Task: estimate the LDA result for a neutral V_Sn center in zinc blende SnC (#216) (32-atom cell).
Answer: average outward breathing displacement of the defect's nearest neighbours 0.180 Å and largest host-atom relaxation distance 0.180 Å

Q: What does GGA-PBEsol give for a neutral Ta-on-Al antisite in Sc2Ta2Al3 (Cmmm) (28-atom cell)?
A: The average outward breathing displacement of the defect's nearest neighbours is -0.002 Å and the largest host-atom relaxation distance is 0.038 Å.